{"compound": "PtNi3Ge2", "space_group": "P4mm, tetragonal", "method": "r2SCAN+SOC", "density of states within about 0.4 eV of the Fermi energy [states/eV per atom]": 0.274}
{"compound": "ZrTi2N2O3", "space_group": "C2/m, monoclinic", "method": "PBEsol+DMFT", "largest persistent d-electron local moment in the paramagnet [μ_B]": 0.000, "maximum instantaneous local moment of a d shell [μ_B]": 1.236}
{"compound": "AuPO4", "space_group": "C2/c, monoclinic", "method": "N12", "remark": "doubtful: it relaxed to a cell whose proportions differ from the given one's by over 8%", "enthalpy of formation [eV/atom]": -1.34}
{"compound": "Ca2Pt2Sn", "space_group": "C2/m, monoclinic", "system": "Ge replacing Sn (GeSn), substituted fraction x = 1/6", "method": "r2SCAN+D3(BJ)", "energy of substitution [eV]": 0.07}
{"compound": "Y3Sc2", "space_group": "C2/c, monoclinic", "system": "(0 0 1) face, film thickness 4.1 Å", "method": "N12", "density of states within about 0.2 eV of the Fermi energy [states/eV per atom]": 2.441}
{"compound": "BaCaCuN", "space_group": "Cmcm, orthorhombic", "method": "r2SCAN meta-GGA", "K0 [GPa]": 43}
{"compound": "Ta3Mo3C4", "space_group": "P4mm, tetragonal", "system": "neutral vacant Ta site (VTa) (site 2 of 3), periodic cell with 40 atoms", "method": "SOGGA", "density of states within about 0.4 eV of the Fermi energy [states/eV per atom]": 0.481}
{"compound": "WSTe", "system": "Mo replacing W (MoW) (6-fold site) in a sheet, substituted fraction x = 1/12", "method": "r2SCAN+D3(BJ)", "ionization potential [eV]": 5.13}
{"compound": "In2Al2NAs3", "space_group": "Amm2", "system": "neutral Al vacancy, 32-atom cell, from the pure elements", "method": "HSE06 hybrid DFT", "remark": "doubtful: it includes the strain energy of another functional's geometry", "defect formation energy [eV]": 3.91}
{"compound": "BaPd2InGe", "space_group": "P4/nmm, tetragonal", "method": "r2SCAN meta-GGA", "enthalpy of formation [eV/atom]": -0.70}
{"compound": "Ru2B3", "space_group": "P63/mmc, hexagonal", "system": "Na replacing Ru (NaRu), substituted fraction x = 1/16", "method": "PET-OMat-S (machine-learned potential)", "energy of substitution [eV]": 5.06}
{"compound": "Hf2NiC", "space_group": "Cmcm, orthorhombic", "system": "(0 0 1) face, film thickness 6.7 Å", "method": "r2SCAN meta-GGA", "density of states within about 0.2 eV of the Fermi energy [states/eV per atom]": 0.495}